DFT results

clean Cu(111) compared with amorphous SiO2 with an OH density of 4.1 nm⁻², initial uptake of (cyclopentadienyl)tris(dimethylamido)hafnium after the inhibitor hexafluoroacetylacetone (enol) (100 Pa; a layer with a one-molecule gap in each cell wherever it stays), p_precursor = 10 Pa by transition-state theory on r2SCAN+rVV10 (no better than guessing on published processes) (remark: this method missed its lab check on sticking probabilities; first steps on ideal surfaces, not a film's selectivity; one patch of a glass that a learned potential made; the slab has a lower form; this approach missed its lab check on selectivity; uptake on Cu(111) may be too high) → decadic logarithm of the uptake rate ratio r(Cu(111))/r(SiO2) at 150 °C 0.0, decadic logarithm of the uptake rate ratio r(Cu(111))/r(SiO2) at 250 °C -0.1, decadic logarithm of the uptake rate ratio r(Cu(111))/r(SiO2) at 350 °C -0.8